When a neutral vacant niobium site in orthorhombic BaTaNb2O6 (Amm2, #38) (30-atom supercell, referenced to the pure elements) is calculated with DFT (r2SCAN) (remark: doubtful: it includes the strain energy of another functional's geometry), the defect formation energy is -0.66 eV.